Calculated properties

| Compound | Case | Functional | Average length of the Ge–C bonds [Å] | Shortest intermolecular C···H distance [Å] | Shortest intermolecular hydrogen–hydrogen contact distance [Å] | Shortest intermolecular Ge···H distance [Å] |
|---|---|---|---|---|---|---|
| solid C8H18Ge2 (SMILES [CH3][Ge]([CH3])([CH3])[C]#[C][Ge]([CH3])([CH3])[CH3]) | molecular crystal, P21/c symmetry, primitive-cell Z = 2, hypothetical structure with the Si analogue as template | rev-vdW-DF2 | 1.949 | 2.81 | 2.40 | 3.68 |